Calculated properties

Cd2Hg8S5Se5 [Cm, monoclinic] by r²SCAN+D4 (remark: doubtful: it includes the strain energy of another functional's geometry) => formation energy -0.35 eV per atom
HfPtS4 [C2/m], sheet, 1 layer by MS-B86bl (remark: doubtful: it includes the strain energy of another functional's geometry) => formation energy -0.91 eV per atom
Ta2W2Mo [R-3m] by r²SCAN => formation energy -0.08 eV per atom
La6NSe3S2 [C2/m] by BEEF-vdW (remark: doubtful: it includes the strain energy of another functional's geometry) => formation energy -1.94 eV per atom
Mg2GeO4 (magnesium orthogermanate) [P-3m1, trigonal] by LDA => formation energy -2.63 eV per atom
Rb4HfTe4 [I-42m, tetragonal] by N12 (remark: doubtful: it includes the strain energy of another functional's geometry) => formation energy -0.90 eV per atom
Ca6Sc2N2Bi3Sb [C2, monoclinic] by GAM => formation energy -0.62 eV per atom
SrGa4O7 [C2/c, monoclinic] by r²SCAN => formation energy -2.30 eV per atom